Al2O3 on arsenic-terminated (001) In0.5Ga0.5As, model's 27 Al atoms bonded to four O in the amorphous Al2O3 in a stack by PBEsol on HSE06 geometries (remark: atoms' shifts narrowly missed their lab check; one small model of the interface; the alloy is an ordered stand-in; the frozen core made Al's shifts 12% off in test molecules) → mean initial-state Al 2p binding-energy shift (relative to the mean line inside the amorphous Al2O3) -0.04 eV, lowest initial-state Al 2p binding-energy shift (relative to the mean line inside the amorphous Al2O3) -0.68 eV, highest initial-state Al 2p binding-energy shift (relative to the mean line inside the amorphous Al2O3) 0.74 eV
cubic In2O3, Ge_In, In site with S6 symmetry, charge state +1 by r2SCAN → on-site force constant of Ge (softest direction) 16.9 eV/Å², on-site force constant of Ge (intermediate direction) 22.4 eV/Å², on-site force constant of Ge (stiffest direction) 22.4 eV/Å²
Rh–hfac bond cleavage on Rh(111) (Rh(hfac)(CO)* → Rh(CO)* + hfac*), hfac: hexafluoroacetylacetonate by harmonic transition-state theory on RPBE//rev-vdW-DF2 → log10 of the forward rate constant in s⁻¹ (200 °C) 4.2, log10 of the forward rate constant in s⁻¹ (300 °C) 5.7, log10 of the forward rate constant in s⁻¹ (400 °C) 6.7, log10 of the backward rate constant in s⁻¹ (300 °C, per site at unit coverages) 7.7
the gas-phase reaction In(dmae)3 → In(dmae)2 + dmae, dmae: 2-dimethylaminoethoxo by ωB97M(2)//PBE0-D3(BJ) (remark: not checked against measurements) → bond dissociation enthalpy at 298 K 351.2 kJ/mol
single Al adatom on the fcc Al (311) surface, without surface reconstruction by r2SCAN (remark: this method missed its lab check; no saddle was resolved above the path's highest minimum; the saddle point is unconfirmed) → migration barrier (along [0-11]) 0.37 eV, activation energy of diffusion, formation plus migration (along [0-11]) 0.57 eV
Cu3Al (Pmmn), Cu_i, open-site interstitial, not a dumbbell, lowest such configuration found, a < b by r²SCAN + dilute-defect thermodynamics (remark: not checked against measurements) → effective (Arrhenius) formation energy at 300 °C (stoichiometric crystal) 3.24 eV, effective (Arrhenius) formation energy at 300 °C (0.2 at.% excess Al) 3.33 eV, effective (Arrhenius) formation energy at 300 °C (0.2 at.% excess Cu) 3.16 eV
amorphous SiO2 surface bearing 4.1 OH groups per nm², (tert-butylimido)tris(dimethylamido)tantalum adsorbed, 10 Pa gas pressure, 1.45 nm² cell by transition-state theory on HSE06-D3(BJ)//r²SCAN+rVV10 (remark: not checked against measurements; one patch of a glass that a learned potential made; the slab has a lower form) → log10 of the equilibrium fractional coverage by the intact molecule, ignoring reactions (250 °C) -2.2
a free-standing (001) film of 4 cation layers cut from tetragonal (P42/nmc) Hf0.5Zr0.5O2, indexed on a 3.6 × 3.6 × 5.2 Å cell, Hf and Zr in alternate planes, with 2 H2O taken up on each face per 26 Å² cell by r²SCAN+rVV10 (remark: not checked against measurements; it may have no barrier to the lower form; sensitive to the arrangement of H; only metastable) → mean bond length of O bound to 4 cations (at the face with the higher vacuum level) 2.21 Å, mean Bader charge of O bound to 4 cations (at the face with the higher vacuum level) -1.33 e, mean bond length of OH bound to 2 cations (at the face with the higher vacuum level) 2.20 Å, mean Bader charge of OH bound to 2 cations (at the face with the higher vacuum level) -0.68 e